Crystal  System  Theory  Remark  Result
otherwise clean Si₀.₅Ge₀.₅(001)-(2×1) strained to the Si lattice constant (−2.0%)  reaction BH2* → BH* + H* (decomposition of an adsorbed fragment; the group's H moves to a surface Si atom that is three or more bonds from its site, and its B atom bonds to a surface Si atom that is two bonds from its site) at the two atoms of one dimer (Si-BH2 and Si-H), periodic surface cell, 2.36 nm²  transition-state theory on rev-vdW-DF2//r²SCAN+rVV10  r2SCAN+rVV10 missed its lab check on barriers; a state with two lone dangling bonds may have a lower, spin-polarized form; one random arrangement of the alloy; the surface rearranged as it relaxed  log10 of the rate constant of crossing the barrier in s⁻¹ (400 °C) -1.1; log10 of the rate constant of crossing the barrier in s⁻¹ (600 °C) 2.3; log10 of the rate constant of crossing the barrier in s⁻¹ (800 °C) 4.5; log10 of the rate constant of crossing the barrier in s⁻¹ (1000 °C) 6.0
Si(111) with every top Si atom bearing a single H  etch step (*Si)GeH(OH)2 → *SiH + Ge(OH)2(g) (Ge(OH)2 leaving), 1.15 nm^2 surface supercell  transition-state theory on r²SCAN+rVV10  this method missed its lab check on barriers  log10 of the rate constant of crossing the barrier in s⁻¹ (25 °C) -15.5; log10 of the rate constant of crossing the barrier in s⁻¹ (250 °C) -3.3; log10 of the rate constant of crossing the barrier in s⁻¹ (600 °C) 3.2
amorphous Si3N4 with 4.3 NH2 and 4.3 NH per nm²  etch step (*N)2SiF2 + HF(g) + H2O(g) → (*N)SiF3 + *NH + H2O(g) (HF breaking the Si-N back bond, with H2O as the proton's relay; once the site has reacted with 1 HF), at the Si that starts bonded to F at 1.59, F at 1.61, N at 1.73 and N at 1.75 Å, whose 1.73 Å bond breaks, 1.16 nm² cell  transition-state theory on HSE06-D3(BJ)//r²SCAN+rVV10 with a CCSD(T) cluster correction  r2SCAN+rVV10 missed its lab check on barriers; its edge-sharing tetrahedra may be unusually reactive; one patch of a glass that a learned potential made; one site of one small amorphous model; the surface is metastable, as it has a lower form  log10 of the rate constant of crossing the barrier in s⁻¹ (from the adsorbed state, 25 °C) -13.2; log10 of the rate constant of crossing the barrier in s⁻¹ (from the adsorbed state, 250 °C) -2.7; log10 of the rate constant of crossing the barrier in s⁻¹ (from the adsorbed state, 600 °C) 2.9
α-cristobalite SiO₂(101) with 4.9 single Si-OH groups per nm²  reaction O-Mo(NtBu)2(NMe2)* → O-Mo(NtBu)(NMe2)(NH)* + Me2C=CH2 (alkene elimination; following O-H* + Mo(NtBu)2(NMe2)2 → O-Mo(NtBu)2(NMe2)* + HNMe2; the grafted Mo is bonded to one O of the surface), periodic surface cell, 1.63 nm²  transition-state theory on ωB97M-V//r²SCAN+rVV10  not checked against measurements; a lower path may exist  log10 of the rate constant of crossing the barrier in s⁻¹ (from an intermediate, 100 °C) -15.9; log10 of the rate constant of crossing the barrier in s⁻¹ (from an intermediate, 200 °C) -9.6; log10 of the rate constant of crossing the barrier in s⁻¹ (from an intermediate, 300 °C) -5.5; log10 of the rate constant of crossing the barrier in s⁻¹ (from an intermediate, 400 °C) -2.6
zinc-blende ZnS(110), with one H2S for each top Zn, a third of them split into SH and H  reaction S-H* + MoO2Cl2 → S-MoO2Cl* + HCl (first ligand exchange), periodic surface cell, 1.22 nm²  transition-state theory on HSE06-D3(BJ)//r²SCAN+rVV10  r2SCAN+rVV10 missed its lab check on barriers; the reference surface relaxed to a lower form  log10 of the rate constant of crossing the barrier in s⁻¹ (from the adsorbed state, 400 °C) 7.4
hydroxylated bixbyite In₂O₃(111) with 3.4 bridging OH/nm²  reaction O-H* + Sn(NMe2)4 → O-Sn(NMe2)3* + HNMe2 (first ligand exchange), periodic surface cell, 1.78 nm²  transition-state theory on HSE06-D3(BJ)//r²SCAN+rVV10  r2SCAN+rVV10 missed its lab check on barriers; a barrierless path may exist  log10 of the rate constant of crossing the barrier in s⁻¹ (from the adsorbed state, 100 °C) 11.4; log10 of the rate constant of crossing the barrier in s⁻¹ (from the adsorbed state, 200 °C) 11.7; log10 of the rate constant of crossing the barrier in s⁻¹ (from the adsorbed state, 300 °C) 12.0; log10 of the rate constant of crossing the barrier in s⁻¹ (from the adsorbed state, 400 °C) 12.1
Ge(100)-(2×1), with one H on each dimer atom  etch step (*Ge)2(*GeH)GeF + HF(g) + NH3(g) → (*Ge)2GeF2 + *GeH2 + NH3(g) (HF breaking the Ge-Ge dimer bond, with NH3 as the proton's relay), 1.28 nm² cell  transition-state theory on r²SCAN+rVV10  this method missed its lab check on barriers  log10 of the rate constant of crossing the barrier in s⁻¹ (from the adsorbed state, 25 °C) -0.3; log10 of the rate constant of crossing the barrier in s⁻¹ (from the adsorbed state, 250 °C) 5.0; log10 of the rate constant of crossing the barrier in s⁻¹ (from the adsorbed state, 600 °C) 7.9
hydroxylated monoclinic HfO2(-111), with 2.3 terminal OH and 2.3 bridging OH per nm²  reaction O-H* + AlMe3 → O-AlMe2* + CH4 (first ligand exchange), 1.31 nm² cell  transition-state theory on HSE06-D3(BJ)//r²SCAN+rVV10  r2SCAN+rVV10 missed its lab check on barriers  log10 of the rate constant of crossing the barrier in s⁻¹ (from the adsorbed state, 100 °C) 6.5; log10 of the rate constant of crossing the barrier in s⁻¹ (from the adsorbed state, 200 °C) 8.0; log10 of the rate constant of crossing the barrier in s⁻¹ (from the adsorbed state, 300 °C) 8.9; log10 of the rate constant of crossing the barrier in s⁻¹ (from the adsorbed state, 400 °C) 9.6